| formula | space group | theory | result |
|---|---|---|---|
| Ga2SnO4Cl2 | C2/m | HSE06 | calculated bandgap 4.48 eV |
| LiVO2(OH)2 | Fdd2 | r2SCAN | r2SCAN-calculated ε_inf 3.14 |
| Si: silicon with 1 B and 3 N added, and 3 Si removed, structure 2f87d0 | - | PBEsol | energy referenced to the starting point -0.71 eV |
| Ca3SbAs | Pnma | r2SCAN | net magnetic moment μ 0.00 Bohr magnetons per atom |